Calculated properties

| Compound | Space group | System | Functional | Remark | Result |
|---|---|---|---|---|---|
| zinc-blende GaP | F-43m, cubic | S-for-P substitution, defect charge of +1 | HSE06 | - | on-site force constant of S (in any direction) 8.3 eV/Å² |
| MgO | Fm-3m, cubic | S-for-O substitution, uncharged | PBEsol | - | on-site force constant of S (in any direction) 19.6 eV/Å² |
| wurtzite GaN | P63mc | S on N's site, charge +1 | PBEsol | - | on-site force constant of S (softest direction) 15.5 eV/Å²; on-site force constant of S (intermediate direction) 15.5 eV/Å²; on-site force constant of S (stiffest direction) 15.9 eV/Å² |
| wurtzite AlN | - | S-for-N substitution, defect charge of +1 | HSE06 | - | on-site force constant of S (softest direction) 17.7 eV/Å²; on-site force constant of S (intermediate direction) 19.0 eV/Å²; on-site force constant of S (stiffest direction) 19.0 eV/Å² |
| 4H-SiC | - | S-for-C substitution, polytype 4H, site C_h, charge state 0 | PBEsol | from a small supercell, whose images affect the defect strongly | on-site force constant of S (softest direction) 12.6 eV/Å²; on-site force constant of S (intermediate direction) 18.9 eV/Å²; on-site force constant of S (stiffest direction) 19.0 eV/Å² |
| β-Si₃N₄ | - | S-for-N substitution, +1 charged defect at the 2c N site on the threefold rotation axis | PBEsol | its small supercell probably lowers the symmetry | on-site force constant of S (softest direction) 5.5 eV/Å²; on-site force constant of S (intermediate direction) 28.1 eV/Å²; on-site force constant of S (stiffest direction) 28.1 eV/Å² |
| cubic AlP | - | S-for-P substitution, defect charge of +1 | r2SCAN | - | on-site force constant of S (in any direction) 8.2 eV/Å² |